Calculated properties

DFT (r2SCAN) run on Rb₃Ca₂PbF₉ (P3̄m1) finished: distance to the next valence band = 1.86 eV
DFT (r2SCAN) run on PbPd₂Pa₂S₆ (P1̄) finished: distance to the next valence band = 0.11 eV
DFT (r2SCAN) run on BaZrWN4 (P21/m) finished: distance to the next valence band = 0.35 eV
DFT (r2SCAN) run on Rb₃TlO₃ (P2₁/c) finished: distance to the next valence band = 0.00 eV
r²SCAN+rVV10 run on Li₂InBr₃ (P4̄m2) finished: distance to the next valence band = 0.79 eV
r²SCAN+rVV10 run on NaCaSmBr₆ (P3̄1c) finished: distance to the next valence band = 0.05 eV
DFT (r2SCAN) run on P4ON6 (Pc) finished: distance to the next valence band = 0.00 eV
r²SCAN+rVV10 run on Cs₂Tm₂HfS₆ (C2/m) finished: distance to the next valence band = 0.00 eV